cyclo[C(CHCH)CCHCHCHCH]_ads → cyclo[C(CCH)CCHCHCHCH]_ads + H_ads at the ruthenium (101̄5) surface by harmonic transition-state theory on rev-vdW-DF2 (remark: this method missed its lab check on barriers) => log10 of the forward rate constant in s⁻¹ (200 °C) 11.5, log10 of the forward rate constant in s⁻¹ (300 °C) 11.8, log10 of the forward rate constant in s⁻¹ (400 °C) 12.1, log10 of the backward rate constant in s⁻¹ (300 °C, per site at unit coverages) 7.3